Simulation summary

We ran r²SCAN on Al2W3O12 in Pbcn (remark: the highest polar mode's) and found that its ω<sub>TO</sub>(Γ) is 1057 1/cm.
We ran PBE+D3 on KTaO3 in Pm-3m (remark: the highest polar mode's) and found that its ω<sub>TO</sub>(Γ) is 522 1/cm.
In experiments on Mg2Si (Fm-3m), the zone-centre TO phonon is 267 cm⁻¹ (fluorite, infrared-active F1u mode). When Mg2Si in Fm-3m is calculated with vdW-DF2, the ω<sub>TO</sub>(Γ) is 246 1/cm.
When kyawthuite (bismuth antimonate) is calculated with GGA-PBE (remark: the highest polar mode's), the ω<sub>TO</sub>(Γ) is 648 1/cm.
When huebnerite manganese tungsten oxide is calculated with r²SCAN+U (remark: the highest polar mode's), the ω<sub>TO</sub>(Γ) is 850 1/cm.
Experiment gives RbCl (Fm-3m) a zone-centre TO phonon of 119 cm⁻¹ (far-infrared spectroscopy). We ran GGA-PBE on rock-salt rubidium chloride and found that its ω<sub>TO</sub>(Γ) is 102 1/cm.
As measured, AlN (P63mc) has a zone-centre TO phonon of 673 cm⁻¹ (single crystal, 298 K, E1, Raman spectroscopy). We ran B3LYP on aluminium nitride (remark: the highest polar mode's) and found that its ω<sub>TO</sub>(Γ) is 663 1/cm.
When Y<sub>3</sub>Al<sub>5</sub>O<sub>12</sub> garnet is calculated with r²SCAN+rVV10 (remark: the highest polar mode's), the ω<sub>TO</sub>(Γ) is 796 1/cm.
Experiment gives KI (Fm-3m) a zone-centre TO phonon of 101 cm⁻¹ (cubic). When rock-salt potassium iodide is calculated with B3LYP, the ω<sub>TO</sub>(Γ) is 83.2 1/cm.
When cubic zinc chromite in Fd-3m, cubic is calculated with DFT-LDA (remark: the highest polar mode's), the ω<sub>TO</sub>(Γ) is 630 1/cm.
In experiments on BaSe (Fm-3m), the zone-centre TO phonon is 100 cm⁻¹. We ran PET-OMat, harmonic, on a structure that the potential relaxed and DFT didn't on rock-salt BaSe in Fm-3m and found that its ω<sub>TO</sub>(Γ) is 99.0 1/cm.
Measurements on LiCl (Fm-3m) find a zone-centre TO phonon of 191 cm⁻¹ (infrared reflectivity oscillator fit). When rock-salt LiCl in Fm-3m is calculated with PET-MAD, harmonic, on a structure that the potential relaxed and DFT didn't, the ω<sub>TO</sub>(Γ) is 192 1/cm.
When Nd2Zr2O7 in Fd-3m is calculated with DFT-LDA (remark: the highest polar mode's), the ω<sub>TO</sub>(Γ) is 505 1/cm.
We ran BLYP on rutile magnesium difluoride (remark: the highest polar mode's) and found that its ω<sub>TO</sub>(Γ) is 416 1/cm.
When monoclinic potassium lutetium double tungstate is calculated with GGA-PBE (remark: the highest polar mode's), the ω<sub>TO</sub>(Γ) is 891 1/cm.
We ran r²SCAN+D3 on CdSiP2 in I-42d (remark: the highest polar mode's) and found that its ω<sub>TO</sub>(Γ) is 488 1/cm.